According to r2SCAN+rVV10, the (10-6) Mg2Cd5Sb2Te4 surface in C2/c, #15 (remark: perhaps lowered by a distortion) has a γ_surf of 0.42 J/m^2. According to DFT (r2SCAN), the (011) TlIn18Sb5S36 surface in Pm, #6 (remark: perhaps lowered by a distortion) has a γ_surf of 0.29 J/m^2. According to DFT (r2SCAN), the (01-11) ReAu5Bi3Sb3As6 surface in P-3, #147 has a γ_surf of 0.45 J/m^2. At the r2SCAN+rVV10 level, the (01-11) CaBe2(NH3)2F6 surface in P-3, #147 shows a γ_surf of 0.43 J/m^2. At the DFT (r2SCAN) level, the (102) Ti2OsIr2Ge2 surface in I-42d, #122 shows a γ_surf of 1.99 J/m^2. At the DFT (r2SCAN) level, the (151) HfTaB3 surface in Cmcm, #63 shows a γ_surf of 3.29 J/m^2. According to DFT (r2SCAN), the (001) SrYCu4 surface in C2/m, #12 has a γ_surf of 0.48 J/m^2. According to DFT (r2SCAN), the (111) Ba2PbMoO6 surface in Cmc21, #36 has a γ_surf of 0.33 J/m^2. At the DFT (r2SCAN) level, the (112) Li2MgZnAs2 surface in I-42d, #122 shows a γ_surf of 0.58 J/m^2. At the DFT (r2SCAN) level, the (100) CoPd surface in P4/nmm, #129 shows a γ_surf of 1.88 J/m^2. According to DFT (r2SCAN), the (201) Tl2Cd3ZnO4(BO3)2 surface in Pbam, #55 (remark: may be polar) has a γ_surf of 0.65 J/m^2. At the DFT (r2SCAN) level, the (20-21) surface of sudburyite (PdSb) in P63/mmc shows a γ_surf of 0.77 J/m^2. According to r2SCAN+rVV10, the (001) surface of AuO2 (gold dioxide) in Pnma, #62 has a γ_surf of 0.54 J/m^2. According to r2SCAN+D4, the (01-11) Au5Bi2Sb4 surface in P-3m1, #164 has a γ_surf of 0.57 J/m^2. At the DFT (r2SCAN) level, the (10-17) Ta8Ir8Cu3Ga3Sn5 surface in R3m, #160 (remark: may be polar) shows a γ_surf of 2.11 J/m^2. At the DFT (r2SCAN) level, the (0001) surface of Mn7Ni8Al5 in R3m shows a γ_surf of 2.18 J/m^2. According to DFT (r2SCAN), the (111) surface of Sr4Zn3Si20 in Pm-3n has a γ_surf of 0.89 J/m^2. According to DFT (r2SCAN), the (11-21) KNa11Rh6F36 surface in P321, #150 has a γ_surf of 0.34 J/m^2. At the DFT (r2SCAN) level, the (100) surface of SiO2 (silica) in I-42d, #122 shows a γ_surf of 1.40 J/m^2. Experiment gives SiO2 (phase not stated) a mean surface energy of 0.3 J/m². According to DFT (r2SCAN), the (221) surface of Gd3TiO5N in Cmc21 (remark: may be polar) has a γ_surf of 1.24 J/m^2. According to DFT (r2SCAN), the (1-11) OsSi2P4 surface in P1, #1 (remark: may be polar) has a γ_surf of 1.45 J/m^2. According to DFT (r2SCAN), the (101) surface of Y2AlThN4H in I4/mcm has a γ_surf of 1.59 J/m^2. At the DFT (r2SCAN) level, the (001) Ruddlesden–Popper Sr3Sn2O7 surface in Cmc21, #36 shows a γ_surf of 0.78 J/m^2. According to DFT (r2SCAN), the (112) surface of SrCN2 in I4/mcm has a γ_surf of 0.62 J/m^2. According to DFT (r2SCAN), the (03-2) Hf6Ge11 surface in P1, #1 has a γ_surf of 1.39 J/m^2. According to DFT (r2SCAN), the (101) ScAg3Hg2 surface in C2/m, #12 has a γ_surf of 0.87 J/m^2. According to DFT (r2SCAN), the (211) TiMo2B2 surface in P4/mbm, #127 has a γ_surf of 3.24 J/m^2. According to DFT (r2SCAN), the (01-12) YRh3 surface in R-3m, #166 has a γ_surf of 1.95 J/m^2. At the DFT (r2SCAN) level, the (20-21) Hf3GaC2 surface in P63/mmc, #194 shows a γ_surf of 2.21 J/m^2. According to DFT (r2SCAN), the (001) V3Cu4 surface in I4/mmm, #139 has a γ_surf of 1.82 J/m^2. At the DFT (r2SCAN) level, the (120) YRhO3 surface in Pnma, #62 shows a γ_surf of 1.87 J/m^2. At the DFT (r2SCAN) level, the (102) RbInO2 surface in Pbca, #61 shows a γ_surf of 0.67 J/m^2.